Simulation summary

HfPdPb (space group F-43m, #216) / GLLB-SC (remark: doubtful: the gap is so narrow that the bands may be inverted) / hole effective mass (harmonic mean over directions): 0.400 m0
NaBaTiBiO6 (space group F-43m), +1% biaxial strain in the (001) plane, other dimensions held / PBEsol (remark: doubtful) / hole effective mass (harmonic mean over directions): 1.296 m0
C$_3$H$_5$NTe$_2$ (space group P-1, #2), at 1 gigapascals / rVV10 (remark: doubtful) / hole effective mass (harmonic mean over directions): 1.294 m0
Cs2NaIrO6 (space group Fm-3m) / TASK (remark: doubtful) / hole effective mass (harmonic mean over directions): 5.557 m0
Li$_2$CuPS$_4$ (space group Pc, #7) / r2SCAN / hole effective mass (harmonic mean over directions): 1.497 m0
RbAg$_3$S$_2$ (space group C2/m, #12) / SCAN / hole effective mass (harmonic mean over directions): 0.782 m0
LiInGeSe$_4$ (space group I-4, #82) / WC / hole effective mass (harmonic mean over directions): 0.389 m0 / Hill shear modulus: 15.76 GPa / polycrystalline Young's modulus (Hill): 40.18 GPa / stiffness matrix element C11: 41.34 GPa / stiffness matrix element C12: 19.60 GPa
Pb$_3$HgSSe$_3$ (space group Cm, #8) / r2SCAN / hole effective mass (harmonic mean over directions): 0.332 m0 / Hill shear modulus: 16.22 GPa / polycrystalline Young's modulus (Hill): 40.84 GPa / ν (Hill average): 0.259 / longitudinal acoustic velocity (polycrystalline average): 2.539 km s⁻¹
CsNaBr$_2$ (space group P4/nmm, #129) / r2SCAN (remark: doubtful) / hole effective mass (harmonic mean over directions): 1.349 m0
Ba4GaTaO8 (space group Cmmm) / PBEsol (remark: doubtful) / hole effective mass (harmonic mean over directions): 1.373 m0
MgSc2Se2Te2 (space group C2) / r2SCAN (remark: doubtful) / hole effective mass (harmonic mean over directions): 1.754 m0
thortveitite-type In2Ge2O7 (space group C2/m) / r2SCAN+D3(BJ) (remark: doubtful) / hole effective mass (harmonic mean over directions): 1.409 m0
CaTiN$_2$O$_8$ (space group P-3, #147) / PBEsol / hole effective mass (harmonic mean over directions): 1.532 m0 / Hill shear modulus: 44.69 GPa / polycrystalline Young's modulus (Hill): 111.6 GPa / stiffness matrix element C11: 157.8 GPa / stiffness matrix element C12: 25.03 GPa
In5AlP6 (space group Pm), +0.75% biaxial strain in the (010) plane / PBEsol / hole effective mass (harmonic mean over directions): 0.157 m0 / E$_{strain}$: 1.138 meV per atom / mean in-plane stress (negative in compression): 1.005 GPa
BiSbTe$_3$, two-dimensional (2D) nanosheet, +4% uniaxial strain along the shortest lattice vector / PBEsol / hole effective mass (harmonic mean over directions): 0.373 m0 / E$_{strain}$: 8.045 meV per atom / 2D uniaxial stress σ (positive in tension): 2.043 N/m
Sr$_2$GeS$_3$ (space group C2/c, #15) / r2SCAN / hole effective mass (harmonic mean over directions): 1.293 m0
BaAgAlF$_6$ (space group P312, #149), at 3 gigapascals / LDA (remark: doubtful) / hole effective mass (harmonic mean over directions): 7.079 m0
CdSiP$_2$ (space group I-42d, #122), -1.6% [110] uniaxial strain / GLLB-SC / hole effective mass (harmonic mean over directions): 0.343 m0 [lab value: unstrained CdSiP2 (chalcopyrite, I-42d): hole mass 0.7 m_e]
PbZn5Te6 (space group P3m1) / r2SCAN / hole effective mass (harmonic mean over directions): 0.352 m0
GeBr4 (space group I-42m), at 1.5 GPa / r2SCAN+D3(BJ) (remark: doubtful) / hole effective mass (harmonic mean over directions): 1.570 m0
PbMgZnSe$_3$ (space group P3m1, #156) / PBEsol / hole effective mass (harmonic mean over directions): 0.647 m0
CaPbAl$_2$O$_5$ (space group Cm, #8) / WC / hole effective mass (harmonic mean over directions): 1.473 m0
GeAt$_2$ (space group P6$_3$mc, #186) / r2SCAN+rVV10 / hole effective mass (harmonic mean over directions): 1.073 m0
Ge$_4$SeTe$_3$ (space group Pm, #6), ε = +1.6% along [100], all other strain components zero / r2SCAN / hole effective mass (harmonic mean over directions): 0.154 m0
C$_7$H$_9$NO$_2$S (space group P1, #1) / r2SCAN+D3(BJ) (remark: doubtful: the cell isn't fully relaxed) / hole effective mass (harmonic mean over directions): 4.067 m0
C$_6$H$_6$In$_2$F$_2$O$_4$ (space group P-1, #2), at 1 gigapascals / r2SCAN+D3(BJ) (remark: doubtful) / hole effective mass (harmonic mean over directions): 1.455 m0
BiS$_2$ (space group C2/m, #12) / r2SCAN+D3(BJ) / hole effective mass (harmonic mean over directions): 0.323 m0
KTaF$_6$ (space group R-3m, #166) / OFR2 (remark: doubtful) / hole effective mass (harmonic mean over directions): 5.599 m0
In$_3$Al$_2$P$_3$Sb$_2$ (space group Imm2, #44) / TM / hole effective mass (harmonic mean over directions): 0.198 m0 / median optical transition energy: 3.836 eV
Mg2CdZnS4 (space group Cm) / rVV10 / hole effective mass (harmonic mean over directions): 0.459 m0
PbMn$_2$Cl$_6$ (space group P-31m, #162), -1% [0001] uniaxial strain / r2SCAN (remark: doubtful) / hole effective mass (harmonic mean over directions): 1.389 m0
Hg2Zn3S4Se (space group I-4m2) / MGGAC / hole effective mass (harmonic mean over directions): 0.360 m0